| crystal | system | functional | remark | result |
|---|---|---|---|---|
| vacuum-separated ZrO2 (110) slab containing 6 cation planes and constructed from the tetragonal structure (space group P42/nmc) | indexing cell: 3.6 × 3.6 × 5.2 Å, surface substitution: O → 2 F, count on each face: 1 per 26 Å² cell | HSE06 on r2SCAN+rVV10 geometries | not checked against measurements; the bare film is only metastable; it may have no barrier to the lower form; only metastable | energy change from the bare film (per O replaced by 2 F, taking up HF and giving off H2O, negative if favorable) -2.503 eV; change in ionisation energy from the bare film (from the bulk band edge, mean of both faces) 0.45 eV |
| a free-standing (100) film of 8 cation layers cut from tetragonal (P42/nmc) Hf0.5Zr0.5O2 | indexed on a 3.6 × 3.6 × 5.2 Å cell, Hf and Zr in alternate planes, with 5 H2O taken up on each face per 37 Å² cell | one-shot HSE06 on r2SCAN+rVV10 orbitals and geometries | the same calculation in r2SCAN+rVV10 missed its lab check; the bare film is only metastable; it may have no barrier to the lower form; only metastable | energy change from the bare film (per H2O taken up, negative if favorable) -0.985 eV |
| a free-standing (100) film of 6 cation layers cut from polar orthorhombic (Pca21) HfO2 | polar axis c, with 1 × (O replaced by 2 Cl) on each face per 25 Å² cell | LDA on r2SCAN+rVV10 geometries | not checked against measurements; the bare film is only metastable | energy change from the bare film (per O replaced by 2 Cl, taking up HCl and giving off H2O, negative if favorable) -1.330 eV |